DFT results

Compound	System	Functional	Remark	Result
amorphous In2O3	reaction In-O + H2O → In-OH + H-O of one molecule with one In-O bond, mean over 3 typical bonds	PBE0-D3(BJ) on r2SCAN+rVV10 geometries	the same calculation in r2SCAN+rVV10 missed its lab check on reaction energies; a learned potential made the glass; the search is unsure in glasses with a metal; many such bonds gave no path; at some sites the attacked bond doesn't fully break; at some sites it includes a lasting rearrangement of the glass	energy of reaction from the separated gas molecule and glass, negative when energetically favored 0.53 eV
gas-phase DEA reaction SiHFBr + e⁻ → SiHF⁻ + Br	-	B2GP-PLYP-D3(BJ)//ωB97X-D3(BJ)	not checked against measurements	0 K thermochemical threshold energy 2.03 eV
HfI4 adsorbed on β-Si3N4(0001) with 6.0 NH2 and 6.0 NH per nm²	coverage 0.67 per nm², intact	RPBE-D3//r2SCAN+rVV10	not checked against measurements	ΔE_ads (negative means binding) -1.12 eV
amorphous Si4O5N2	reaction Si-N + H2O → Si-OH + H-N of one molecule with one Si-N bond, at one 1.76 Å bond picked as typical, with the attacked Si bonded to 3 O and 1 N, and the leaving N to 3 Si at angles of 111° and 119° to the bond, at the transition state	r2SCAN+rVV10	a learned potential made the glass; the highest of 2 saddles	atoms-in-molecules (AIM) charge on the Si undergoing attack 3.20 e; net atomic charge of the leaving N from Bader analysis -2.14 e; QTAIM charge of the molecule's O atom -1.34 e; Bader charge of the transferred hydrogen 0.55 e
H2S on an a-Al2O3 slab with a surface density of 7.2 F per nm²	adsorbed as the whole molecule, 0.90 per square nanometre	RPA+rSE@PBEsol//r2SCAN+rVV10	not checked against measurements; one small patch, and a learned potential made the glass; the surface is metastable, as it has a lower form; a bond of the surface opens	ΔE_ads (negative means binding) -0.87 eV
gaseous SnCl2	name: tin dichloride	CCSD(T)//ωB97X-D3(BJ)	not checked against measurements	vertical ionization potential 10.26 eV; first adiabatic ionization energy 10.00 eV; vertical electron affinity EA_v 1.37 eV; adiabatic electron affinity 1.58 eV; VDE of the anion 1.74 eV
amorphous form of InGaZnO4	Ga atom (bonded to 5 O; 3.93 Å from the defect) at an O vacancy (charge +2; the missing O was bonded to 1 Ga and 3 Zn; nearest metals Zn at 2.1 Å, Zn at 2.6 Å, Zn at 2.7 Å, Ga at 2.9 Å and In at 3.5 Å)	DFT-r2SCAN	not checked against measurements; a learned potential made the glass; without the cell's charged background, about 0.2 eV higher per unit of positive charge; with the core hole its sign may differ	initial-state ΔBE(Ga 1s) vs. the Ga mean in the defect-free film 0.19 eV; initial-state gallium 1s core-electron binding energy minus that of the same atom without the defect 0.08 eV
gas-phase dissociative electron attachment e⁻ + GaMe2(NHtBu) → GaMe2⁻ + NHtBu	-	ωB97M-V//ωB97X-D3(BJ)	not checked against measurements	0 K thermochemical threshold energy 2.72 eV